First-principles data

We ran r²SCAN on AgBi(SeO4)2 (I-4) and found that its electron band mass is 0.66 m₀.
When the sodium iron oxide Na4Fe2O5 (P21/c) is calculated with r²SCAN+U, the electron band mass is 0.77 m₀.